{"compound": "triclinic RhSb2Se8", "space_group": "P-1", "method": "DFT (PBE)", "remark": "doubtful: the cell and its end members may not have kept one structure", "mixing enthalpy with respect to R-3 Rh3Se8 and R-3 Sb3Se8 [meV per atom]": 23.97}